[r2SCAN] ordered MgGeAs0.5P1.5 (space group C2): formation energy = -0.39 eV per atom
[r²SCAN+rVV10] In2SiTe (space group I-42d): formation energy = -0.14 eV per atom